{"compound": "titanium manganese germanide Ti5Mn3Ge4", "space_group": "C2/m, No. 12", "method": "mBEEF", "remark": "doubtful: it includes the strain energy of another functional's geometry", "enthalpy of formation [eV/atom]": -0.51}
{"compound": "PbCdSn2Te4", "space_group": "Pmmm", "method": "hybrid DFT (HSE06)", "enthalpy of formation [eV/atom]": -0.35}
{"compound": "rhodium platinum nickel germanide RhPtNi2Ge2", "space_group": "P4mm, No. 99", "method": "PET-OMat-S (machine-learned potential)", "enthalpy of formation [eV/atom]": -0.41}
{"compound": "Cd3Se2Te", "space_group": "I-4m2, No. 119", "method": "SCAN", "enthalpy of formation [eV/atom]": -0.62}
{"compound": "Ti-Nb compound Ti2Nb", "space_group": "I4/mmm, No. 139", "method": "hybrid DFT (HSE06)", "enthalpy of formation [eV/atom]": 0.13}
{"compound": "TaNbNi", "space_group": "Ima2", "method": "SevenNet-0 (machine-learned potential)", "enthalpy of formation [eV/atom]": -0.24}
{"compound": "Hf-Ag-Zn compound Hf4AgZn", "space_group": "P4/mmm, No. 123", "method": "DFT (r2SCAN)", "enthalpy of formation [eV/atom]": -0.15}
{"compound": "HfSi2C3", "space_group": "Pmm2, No. 25", "method": "LAK", "remark": "doubtful: it includes the strain energy of another functional's geometry", "enthalpy of formation [eV/atom]": -0.12}
{"compound": "CsRb3Na4Se2Te2", "space_group": "I4mm, No. 107", "method": "DFT (r2SCAN)", "enthalpy of formation [eV/atom]": -1.25}
{"compound": "La-Ru-Ir compound La4RuIr", "space_group": "Cmmm, No. 65", "method": "DFT (PBEsol)", "enthalpy of formation [eV/atom]": -0.34}
{"compound": "Na2GeCl4", "space_group": "Cmmm", "method": "RPA@r²SCAN", "enthalpy of formation [eV/atom]": -1.53}
{"compound": "alpha-Pt2Si", "expt.": "formation enthalpy = -213.4 kJ/mol", "method": "r²SCAN+rVV10", "enthalpy of formation [eV/atom]": -0.76}
{"compound": "Rh-Ru compound Rh2Ru", "space_group": "Immm, No. 71", "method": "DFT-LDA", "remark": "doubtful: it includes the strain energy of another functional's geometry", "enthalpy of formation [eV/atom]": 0.03}
{"compound": "ordered Mg0.5Zn0.5Ag", "space_group": "P4/mmm, No. 123", "method": "TM", "enthalpy of formation [eV/atom]": -0.11}
{"compound": "Rh-Al compound Rh7Al", "space_group": "Fm-3m, No. 225", "method": "r²SCAN+rVV10", "enthalpy of formation [eV/atom]": -0.28}
{"compound": "BeInAlSe2S2", "space_group": "C2, No. 5", "method": "hybrid DFT (HSE06)", "enthalpy of formation [eV/atom]": -0.93}
{"compound": "cadmium indium tin arsenide CdIn2SnAs4", "space_group": "I-42m, No. 121", "method": "SG4", "enthalpy of formation [eV/atom]": -0.10}
{"compound": "MgCdTeS", "space_group": "Pm, No. 6", "method": "hybrid DFT (HSE06)", "remark": "doubtful: it includes the strain energy of another functional's geometry", "enthalpy of formation [eV/atom]": -0.88}
{"compound": "Ga4SeS3", "space_group": "Cm", "method": "MACE-MPA-0+D3(BJ) (machine-learned potential)", "enthalpy of formation [eV/atom]": -0.69}
{"compound": "In3AsSb2", "space_group": "P-4m2, No. 115", "method": "optB88-vdW", "remark": "doubtful: it includes the strain energy of another functional's geometry", "enthalpy of formation [eV/atom]": -0.11}
{"compound": "rubidium gallium scandium oxide Rb2GaScO4", "space_group": "P2/m, No. 10", "method": "DFT (r2SCAN)", "enthalpy of formation [eV/atom]": -2.32}
{"compound": "ZnCdSn2P3Sb", "space_group": "P1, No. 1", "method": "PET-OMAD-S (machine-learned potential)", "enthalpy of formation [eV/atom]": -0.08}
{"compound": "Ru-Ir-Zn-Pd compound Ru2IrZn6Pd3", "space_group": "Cmmm, No. 65", "method": "PET-MAD-S 1.6 (machine-learned potential)", "enthalpy of formation [eV/atom]": -0.32}
{"compound": "In3Ga4SbAs6", "space_group": "Cm, No. 8", "method": "DFT (r2SCAN)", "enthalpy of formation [eV/atom]": -0.36}